Computed values

With r²SCAN, we obtain for amorphous La0.62Si0.38O1.69 (remark: a learned potential made the glass) a static relative permittivity of 16.844.

Calculations on amorphous Si0.52Ge0.34Al0.14O1.93 with r2SCAN+rVV10 (remark: a learned potential made the glass) yield an average Al Born effective charge Z* of 2.72 e, an average Ge Born effective charge Z* of 3.24 e, an average O Born effective charge Z* of -1.64 e and an average Si Born effective charge Z* of 3.24 e.

With HSE, we obtain for amorphous Si41Al34Sc25 oxide (remark: a learned potential made the glass) a theoretical bandgap with tail states of 5.671 eV.

With r²SCAN, we obtain for amorphous Al0.65Sc0.29Si0.06O1.53 (remark: a learned potential made the glass) a theoretical bandgap with tail states of 4.370 eV.